crystal & symmetry & system & theory & remark & result \\
\hline
clean monoclinic HfO$_{2}$(-111) surface & - & one impact of a neutral 50 eV Ar atom, 0° off-normal, 0 K slab, initial line of flight 0.80 Å from O (z = 1.2 Å) and 1.59 Å from Hf (z = 1.2 Å), depth z positive into the slab from the outermost host atom & r2SCAN molecular dynamics & one trajectory, not a mean & projectile nearest-neighbour distance after 0.8 fs 3.72 Å; projectile nearest-neighbour distance after 5 fs 3.23 Å; projectile nearest-neighbour distance after 9.2 fs 2.81 Å; projectile nearest-neighbour distance after 13.4 fs 2.29 Å; projectile nearest-neighbour distance after 17.7 fs 1.75 Å; projectile nearest-neighbour distance after 22.7 fs 1.51 Å \\
vdW heterojunction of 1L CdBr$_{2}$ on 1L InSe with antiparallel AbbA-BaC stacking order & - & registry given bottom first, anions in caps, strained to a shared lattice constant a & rev-vdW-DF2 in Quantum ESPRESSO on VASP's geometries & not checked against measurements & potential step (top vacuum minus bottom vacuum) 56.7 mV \\
EtCp adsorbed on Ni(111) & - & - & rev-vdW-DF2 & - & shortest interfacial C–Ni bond, adsorbate C to surface Ni 2.00 Å; longest C-C bond length in the adsorbate 1.54 Å \\
Aurivillius-phase Bi$_{2}$O$_{9}$SrTa$_{2}$ & Cmc2$_{1}$, No. 36 & Sb$_{\mathrm{Sr}}$ center & r2SCAN with HSE06 band edges & a further charge may be stable & maximum stable charge state 3 e; lowest stable charge state q 1 e \\